Computed values

According to rev-vdW-DF2, monoclinic AlB$_{5}$N$_{4}$P$_{2}$ in Cm (remark: doubtful) has a hole eff. mass (directional harmonic avg.) of 0.452 m_0.

According to GGA-PBE, orthorhombic indium arsenate in Cmmm (remark: without LO-TO splitting) has a highest Γ-point phonon frequency of 733 1/cm.

According to HSE06@PBE, rhombohedral CaZn$_{5}$O$_{6}$ in R3 has a calculated smallest direct gap of 2.946 eV.

According to PET-MAD-S 1.6 (machine-learned potential), orthorhombic HfTiC$_{2}$ in Pmmn (remark: without LO-TO splitting) has a highest Γ-point phonon frequency of 675 1/cm.

According to GGA-PBEsol, cubic zirconium disilicide in Fm-3m (remark: doubtful: it includes the strain energy of another functional's geometry) has a formation energy per atom of 0.2 eV/atom. Measurements on ZrSi2 (orthorhombic, Cmcm) find a formation enthalpy of -159.4 kJ/mol (298 K).

According to GGA-PBEsol, trigonal GaBSb$_{2}$ in P3m1 has a lowest ω$_{opt}$(Γ) (< 0 if imaginary) of 48.51 1/cm.

According to GGA-PBEsol, zinc-blende SiGe has a calculated smallest direct gap of 1.640 eV.

At the GGA-PBE level, InLiO in P4/mmm (+1% biaxial strain in the (001) plane) shows an average volume per atom of 14 Å^3/atom.